- Sb_4/CH$_3$–Si(111) (one CH$_3$ on each top-layer Si atom), without surface reaction: HSE06+D3(BJ)//r2SCAN+rVV10 (remark: the same calculation in r2SCAN+rVV10 missed its lab check) energy of the heaped or upright form less the flat-lying form -1.71 eV
- amorphous InGaZnO$_4$, 24 Ga atoms, quenched structure 4, no defects: r2SCAN with semicore states (remark: such values missed their lab check; a learned potential made the glass) site-averaged absolute value of C_Q for ⁷¹Ga (all Ga sites) 17.4 MHz, average absolute ⁷¹Ga NQCC (C_Q) across the 17 sites bonded to 4 O atoms 19.1 MHz, average absolute ⁷¹Ga NQCC (C_Q) across the 5 sites bonded to 5 O atoms 14.5 MHz
- bare Mo(110) slab, tetrakis(dimethylamido)hafnium adsorbed on a full inhibitor layer of (dimethylamino)trimethylsilane (bound by SiMe3(NMe2) → SiC5H14N* + ½ H2; 2.0 per nm²), less one molecule per cell,, 10 Pa gas pressure, 1.54 nm² cell: transition-state theory on r2SCAN+rVV10 (remark: not checked against measurements; with estimated vibrations) log10 of the equilibrium site occupancy (fraction of sites) by the intact molecule at 250 °C, neglecting reactions 0.0
- gaseous B(SiH3)2, name: bis(silyl)boron: binary-encounter-Bethe (BEB) theory on Hartree-Fock orbitals with an ωB97M-V threshold (remark: not checked against measurements) Maxwellian electron-impact ionization rate coefficient at T$_e$ = 2 eV 5.6e-16 m³/s, Maxwellian electron-impact ionization rate coefficient at T$_e$ = 3 eV 3.4e-15 m³/s, Maxwellian electron-impact ionization rate coefficient at T$_e$ = 5 eV 1.9e-14 m³/s, Maxwellian electron-impact ionization rate coefficient at T$_e$ = 10 eV 8.9e-14 m³/s
- bare TiN(100), surface Ti atom (bonded to 5 N, and to O of the adsorbate; 0.1 Å below the adsorbate-free surface's top heavy atom) beside intact adsorbed EtOH, coverage 0.86 per nm²: r2SCAN ΔSCF on r2SCAN+rVV10 geometries (remark: its lab check passed, but had no case like this) Ti 2p3/2 binding energy shift relative to the substrate peak 0.16 eV, Ti 2p3/2 initial-state shift vs. the substrate line 0.26 eV, Ti 2p3/2 final-state shift vs. the substrate line -0.10 eV
- amorphous Si$_3$N$_4$ with 4.3 NH$_2$ and 4.3 NH per 100 Å² of surface, reaction Ru(chd)(CO)3 → Ru(chd)(CO)2* + CO (Ru(chd)(CO)3 = tricarbonyl(1,3-cyclohexadiene)ruthenium) at a full inhibitor layer of acetic acid (bound by AcOH + NH2* → C2H3O2* + NH3; 4.3 per nm²), less one molecule per cell,, surface cell area 1.16 nm²: r2SCAN+rVV10 (remark: an unconfirmed saddle; one patch of a glass that a learned potential made; the slab has a lower form) Bader charge on the reacting N atom in the transition state -1.94 e, Bader charge on the reacting Ru atom in the transition state 0.79 e, Bader charge on the reacting C atom in the transition state 1.13 e
- low-cristobalite SiO$_2$ (101) facet terminated by single silanols at 4.9/nm², C atom (in C8H21HfN2O; bonded to 3 H and C; one of 4 alike) of the adsorbed product of the step O-Hf(NEt2)3* + H2O → O-Hf(NEt2)2(OH)* + HNEt2 (earlier: Hf(NEt2)4 binds at O-H and loses NEt2 as HNEt2), areal coverage of 0.61 per square nanometer: r2SCAN ΔSCF on r2SCAN+rVV10 geometries (remark: its lab check passed, but had no case like this; the product may have lower forms) C 1s binding energy (referenced to the vacuum level of the adsorbate-free surface, calibrated to one measured line) 289.94 eV
- tantalum nitride (space group P$\bar{6}$m2), unsupported 0.76-nm-thick nanosheet with (10$\bar{1}$0) faces, made, 6-atomic-layer slab, asymmetrically terminated, topmost layer Ta, 300 K, J ∥ [0001]: PBEsol + non-self-consistent spin-orbit coupling on rescaled r2SCAN geometries (remark: not checked against measurements) ballistic conductance per unit width at E − E$_F$ = -0.2 eV 3.85 G₀/nm, ballistic conductance per unit width at E − E$_F$ = -0.1 eV 3.74 G₀/nm, ballistic conductance per unit width at E − E$_F$ = +0.1 eV 4.78 G₀/nm, ballistic conductance per unit width at E − E$_F$ = +0.2 eV 4.75 G₀/nm
- gas-phase reaction MoF6 + Si(NH2)4 → Mo(NH2)F5 + SiF(NH2)3, second reactant: a molecular model of an amino group; surface modeled: silicon nitride: transition-state theory with Eckart tunneling on ωB97M-V//ωB97X-D3(BJ) (remark: not checked against measurements) log10 per-collision reaction probability (HPL, 100 °C) -8.4, log10 per-collision reaction probability (HPL, 200 °C) -7.9, log10 per-collision reaction probability (HPL, 300 °C) -7.6, log10 per-collision reaction probability (HPL, 400 °C) -7.4
- bare Ru(0001), surface Ru atom (bonded to 9 Ru, and to B and Cl of the adsorbate; 0.1 Å above the adsorbate-free surface's top heavy atom; one of 3 alike) beside the adsorbed product of the step BCl3 → BCl2* + Cl*, coverage 0.99 per nm²: r2SCAN+rVV10 (remark: the product may have lower forms) Ru-Ru bond length (min) 2.59 Å, longest Ru–Ru bond length 2.84 Å, bond length between surface Ru and adsorbate B 2.19 Å, bond length between surface Ru and adsorbate Cl 2.49 Å
- wurtzite AlN (space group P63mc), vacancy of Al, net spin 2 μB at charge +1 and 3 μB at charge 0: HSE06 hybrid DFT (remark: may be a broken-symmetry spin state; such values missed their lab check) reorganisation energy λ for q = +1, starting at the q = 0 equilibrium geometry 0.45 eV, Huang–Rhys S of the final charge state +1 after a vertical transition at the geometry of charge state 0 6.7, 1D effective phonon energy ħΩ, charge +1, +1/0 CCD 51 meV, reorganisation energy λ for q = 0, starting at the q = +1 equilibrium geometry 0.45 eV, Huang–Rhys S of the final charge state 0 after a vertical transition at the geometry of charge state +1 6.6, 1D effective phonon energy ħΩ, charge 0, +1/0 CCD 51 meV
- dissociation of SiH$_2$I$_2$* into SiH$_2$I* and I* on the Si-terminated TiSi(210) surface (lattice parameters b < c < a): rev-vdW-DF2 (remark: this method missed its lab check; it probably has a faster way to split; no saddle, as the path falls straight to the products) barrier along the proposed path, relative to the adsorbed reactant 0.08 eV, E$_{max}$ of the proposed path vs. gas-phase reactant -2.01 eV
- a free-standing (010) film of 8 cation layers cut from antipolar orthorhombic (Pbca) HfO2, indexed on a 10.0 × 5.2 × 5.0 Å cell, bare: r2SCAN+rVV10 (remark: not checked against measurements; the k-mesh can miss a band edge) EA (bulk band edge, mean of both faces) 4.38 eV
- amorphous In-Ga oxide (In:Ga = 1:1), O atom (neighbours In at 2.02 Å (which has 4 O), In at 2.06 Å (5 O), In at 2.16 Å (6 O)), defect-free, quenched sample 1, 1 eV broadening, energy scale calibrated to ZnO's measured peak: r2SCAN with half a core hole (remark: not checked against measurements; a learned potential made the glass) σ$_{peak}$ (O K-edge absorption, 1st of 3 peaks) 1.14 Mb, σ$_{abs}$ at O K-edge peak 2 of 3 0.85 Mb, σ$_{abs}$ at the 3rd of 3 O K-edge peaks 0.82 Mb
- an extra H atom in amorphous Pd80Si20, in one cell, at the most stable site, with nearby atoms Pd 1.75, Pd 1.90, Pd 2.04, Pd 2.19, Pd 2.23 Å away, without zero-point energy: r2SCAN meta-GGA (remark: this method missed its lab check on diffusion barriers; a learned potential made the glass) solution energy per atom at the most stable site relative to H$_2$ gas -0.11 eV
- thermal atomic layer deposition of TaSi$_2$ from TaI$_5$, followed by Si$_2$Cl$_6$ and then H$_2$, on the Si-terminated TaSi$_2$(10$\bar{1}$2) surface, doses: 10 Pa for 2 s then 100 Pa for 10 s then 100 Pa for 10 s, with 5 s purges: a mean-field microkinetic model on rev-vdW-DF2 (worse than guessing on published processes) (remark: this model missed its lab check; growth from the precursor alone may be false; etching; that may be false, as this functional puts deposition too far uphill) net Si deposition per ALD cycle at 300 °C -1.2 atoms/nm², net Ta deposition per ALD cycle at 300 °C -0.61 atoms/nm²